compound  system  functional  cation relaxation energy (E_relaxed − E_neutral geometry) [eV]  energy of the relaxed anion relative to the anion at the neutral geometry [eV]
gaseous Ru(dmbd)  name: (2,3-dimethylbutadiene)ruthenium  ωB97M-V//ωB97X-D3(BJ)  -0.18  -0.01
gaseous SbCl2(SH)  name: dichloro(sulfanyl)antimony  ωB97M-V//ωB97X-D3(BJ)  -0.50  -1.68